{"formula": "Al2Ga (001)", "sg": "C2/m, No. 12", "case": "14.1 Å thin film", "xc": "PBE", "density of states within about 0.2 eV of the Fermi level [states/eV per atom]": 0.445}
{"formula": "CoHgPd2O4 (100)", "sg": "C2/m, No. 12", "case": "5.9 Å thin film", "xc": "LDA", "surface energy [J/m2]": 1.81}
{"formula": "zinc blende aluminum monophosphide (110)", "case": "15.5 Å thin film", "xc": "r²SCAN0", "electron affinity [eV]": 4.02}
{"formula": "AlH3", "sg": "R-3c", "case": "(11-20) surface, 6.7 Å film", "xc": "PBE0@PBE", "electron affinity [eV]": 3.53}
{"formula": "NiClI", "sg": "R3m, No. 160", "xc": "MS2", "computed band gap [eV]": 0.98}
{"formula": "LiAgGa2Te4", "sg": "I-4", "xc": "PBEsol", "formation energy [eV/atom]": -0.41}
{"formula": "AuCoMn2 (110)", "sg": "P4/mmm, No. 123", "case": "8.4 Å thin film", "xc": "PBE", "remark": "not the ground state", "density of states within about 0.2 eV of the Fermi level [states/eV per atom]": 0.599, "spin polarisation near the Fermi level [%]": -29.99, "largest spin moment on one atom [μB]": 3.693}
{"formula": "TaNbC2", "sg": "R-3m", "case": "(10-10) surface, 3.7 Å film", "xc": "PET-OMAD-S (machine-learned potential)", "surface energy [J/m2]": 2.96}